Simulation summary

Compound & Space group & Case & measured & Functional & Remark & Result \\
\hline
C$_{28}$H$_{24}$N$_{2}$O$_{4}$S$_{4}$ & P$\bar{1}$ & - & - & r2SCAN+D3(BJ) & - & theoretical min. direct gap 1.440 eV \\
ordered GaP$_{0.5}$As$_{0.5}$ & Cm & (010) plane strained biaxially by +3%, remaining dimensions unchanged & GaP0.5As0.5 (alloy, F-43m): smallest direct gap 2.04 eV (polycrystal, 1e+17 carriers per cm³, 300 K, electroreflectance) & evGW0@r2SCAN & - & theoretical min. direct gap 1.623 eV \\
Ba2CdP2 & Cmc21 & - & - & DFT-HSE06 & - & theoretical min. direct gap 1.387 eV \\
Sr$_{4}$MgZnSb$_{4}$ (strontium magnesium zinc antimonide) & Cm & biaxial ε$_{∥}$ = +1.5%, (001) plane & - & GW (G0W0@PBEsol) & - & theoretical min. direct gap 1.167 eV \\
BePb3S4 & I-42m & - & - & DFT (LDA) & - & theoretical min. direct gap 0.227 eV \\
hafnium(IV) silicate (HfSiO$_{4}$) & Cmmm & biaxial ε$_{∥}$ = +2.4%, (010) plane & - & DFT (LDA) & - & theoretical min. direct gap 1.627 eV \\
lead zinc tungstate (Pb$_{2}$ZnWO$_{6}$) & I4/m & under 12 GPa pressure & - & MGGAC & - & theoretical min. direct gap 2.913 eV \\
chalcopyrite AgGaS2 & I-42d & +0.8% biaxial strain in the (110) plane & unstrained AgGaS2 (I-42d): band gap 2.76 eV (298 K) & vdW-DF & - & theoretical min. direct gap 1.349 eV \\
lanthanum zirconium oxide (La$_{2}$Zr$_{2}$O$_{7}$) & Fd$\bar{3}$m & (001) plane strained biaxially by +2%, remaining dimensions unchanged & - & DFT-HSE06 & - & theoretical min. direct gap 5.585 eV; elastic strain energy 13.67 meV per atom; mean in-plane stress σ$_{∥}$ (positive = tensile) 7.367 GPa \\
HfZrSn$_{2}$S$_{8}$ (hafnium zirconium tin sulfide) & C2/m & biaxial ε$_{∥}$ = -2.4%, (001) plane & - & DFT-r2SCAN & - & theoretical min. direct gap 0.624 eV \\
Ga$_{6}$InP$_{4}$Sb$_{3}$ & Cm & - & - & r2SCAN+D4 & - & theoretical min. direct gap 0.384 eV \\
TlLiZnS$_{2}$ (thallium lithium zinc sulfide) & I$\bar{4}$m2 & - & - & PBEsol0 & - & theoretical min. direct gap 3.176 eV \\
Cd6HgSe7 & R3m & - & - & AM05 & - & theoretical min. direct gap 0.308 eV \\
RbScGaF$_{7}$ (rubidium scandium gallium fluoride) & Amm2 & -2.4% uniaxial deformation along [001] & - & DFT-HSE06 & - & theoretical min. direct gap 7.314 eV; elastic strain energy 2.732 meV per atom; uniaxial stress σ (positive in tension) -2.183 GPa \\
Ba2La2O5 & P21/c & - & - & GW (G0W0@PBEsol) & doubtful: the step to a band edge, which was taken from another method's bands, may not hold here & theoretical min. direct gap 5.512 eV \\
C$_{3}$H$_{9}$ClSi & P2$_{1}$/m & +3.6% [001]/[010] shear strain & - & HSE06+D3 & - & theoretical min. direct gap 7.235 eV; elastic strain energy 0.132 meV per atom; tangential stress 0.129 GPa \\
SnCs$_{2}$IClBr$_{2}$ & Pm & - & - & DFT-PBEsol & - & theoretical min. direct gap 0.412 eV \\
MgNa2SnS4 & P-42m & on the lattice of MgAg2SnS4 & - & evGW@r2SCAN & - & theoretical min. direct gap 4.453 eV \\
BaPbSn$_{2}$O$_{6}$ (barium lead tin oxide) & Amm2 & biaxial ε$_{∥}$ = +1%, (001) plane & - & HSE06@PBE & - & theoretical min. direct gap 2.674 eV \\
ZrTiS4 & P2/m & -1.5% biaxial strain in the (100) plane & - & TPSS & - & theoretical min. direct gap 0.413 eV \\
niobium(V) iodide (NbI$_{5}$) & P$\bar{1}$ & under 2 GPa pressure & - & HSE06+D3(BJ) & - & theoretical min. direct gap 1.197 eV; hole effective mass (harmonic mean over directions) 0.492 m0 \\
RbLiHgTe$_{2}$ (rubidium lithium mercury telluride) & I$\bar{4}$m2 & - & - & DFT-HSE06 & - & theoretical min. direct gap 1.411 eV; hole effective mass (harmonic mean over directions) 0.331 m0 \\
C6H6Br2N2O & P-1 & on the lattice of C6H6I2N2O & - & r2SCAN+D3(BJ)-ATM & - & theoretical min. direct gap 3.057 eV \\
Sn$_{2}$CdZnCu$_{4}$S$_{8}$ & C2 & biaxial ε$_{∥}$ = +2%, (001) plane & - & HSEsol & - & theoretical min. direct gap 1.177 eV \\